Crystal  System  Method  Remark  Reaction barrier referenced to the separately adsorbed reactants [eV]
reaction of adsorbed SiH4 with adsorbed F to give adsorbed SiH3 and adsorbed HF on Mo(110) pre-covered with 7.1 F atoms per nm²  slab area 1.12 × 10⁻¹⁴ cm² per cell  rev-vdW-DF2  this method missed its lab check on clean surfaces' barriers; the layer rearranges into a higher form than its reference, and a lower one may exist; an adsorbed state may be short-lived; it may split as it lands; only an estimate, as no saddle converged  1.40
reaction Ru(PhEt)(chd)* + O* → Ru(PhEt)* + cyclo[CH(O)CH2CH2CHCHCH]* on Ru(0001)  PhEt: ethylbenzene, chd: 1,3-cyclohexadiene  RPBE//rev-vdW-DF2  the path may rise further; only an estimate, as no saddle converged  1.30